Simulation summary

Within PET-OMat-S (machine-learned potential), the NaSmSe₂ (11-20) surface in R-3m (8.4 Å thick) is found to have a surface energy of 0.6 J/m². Neutral Cᵢ in SrAgSi in P6₃/mmc (24-site supercell, all Δμ = 0 relative to the elemental phases) was studied in vdW-DF3-opt2 (remark: doubtful: it includes the strain energy of another functional's geometry), where its formation energy equals 2.1 eV.